Task: estimate the DFT-r2SCAN result for substitutional nitrogen (N_O) near the interface in an amorphous Al2O3-on-InGa3Zn2O8 stack, both layers amorphous (5.2 Å into the amorphous Al2O3 from interface 1, at a site bonded to 4 Al) (remark: one site in one model; a metastable level in HSE06; includes a wider rearrangement of the stack; the same calculation in HSE06 missed its lab check).
Answer: E(+3/+2) − E_V, with E_V of amorphous InGa3Zn2O8 0.68 eV and E(+2/0) − E_V, with E_V of amorphous InGa3Zn2O8 0.74 eV

Q: What does DFT-r2SCAN give for an O vacancy with added 2 F near the interface of amorphous HfO2 on amorphous InGa3Zn2O8 (1.0 Å into the amorphous HfO2 from interface 1) (remark: one site in one model; one charge is only metastable; the glass itself may hold the carrier; involves a charge at which the stack's own anions bond to each other; the same calculation in HSE06 missed its lab check)?
A: The E(+2/0) − E_V, with E_V of amorphous InGa3Zn2O8 is 0.12 eV.